Computed values

PtAg3 [No. 221] (-1% (111) biaxial strain) was studied in r2SCAN (remark: without LO-TO splitting), where its highest phonon wavenumber at q = 0 (without LO–TO splitting) equals 184 cm-1.

Sr2GaNbO6 [No. 87] was studied in MACE-MPA-0+D3(BJ) (machine-learned potential) (remark: without LO-TO splitting), where its highest phonon wavenumber at q = 0 (without LO–TO splitting) equals 786 cm-1.

Within PBEsol, CsHS [No. 11] (+1% (010) biaxial strain) (remark: without LO-TO splitting) is found to have a highest phonon wavenumber at q = 0 (without LO–TO splitting) of 2568 cm-1.

Within PET-MAD-S 1.6 (machine-learned potential), NiSn [No. 194] (under uniaxial strain of -0.75% in the [0001] direction) (remark: without LO-TO splitting) is found to have a highest phonon wavenumber at q = 0 (without LO–TO splitting) of 264 cm-1.

ordered Mg0.5Cd0.5Cu2O3 [No. 25] was studied in SevenNet-l3i5 (machine-learned potential) (remark: without LO-TO splitting), where its highest phonon wavenumber at q = 0 (without LO–TO splitting) equals 529 cm-1.

Within HSE06, CaPd2Ag4 [No. 139] (remark: without LO-TO splitting) is found to have a highest phonon wavenumber at q = 0 (without LO–TO splitting) of 207 cm-1.

Within r2SCAN, Ge2HfO4 [No. 135] (remark: without LO-TO splitting) is found to have a highest phonon wavenumber at q = 0 (without LO–TO splitting) of 694 cm-1.

Ba2ZrTiN4 [I-4] was studied in optB88-vdW (remark: without LO-TO splitting), where its highest phonon wavenumber at q = 0 (without LO–TO splitting) equals 801 cm-1.